1. CN$_{5}$V$_{6}$ [P2/m], +2% biaxial strain in (001), no Poisson relaxation: GFN1-xTB (tight binding) E$_{strained}$ − E$_{unstrained}$ 10.12 meV atom⁻¹, avg. in-plane stress (+ = tension) 7.407 GPa
2. 312 MAX phase C$_{2}$GeTi$_{3}$: GGA-PBE average DOS within approximately ±0.4 eV of the Fermi level 0.308 states/eV per atom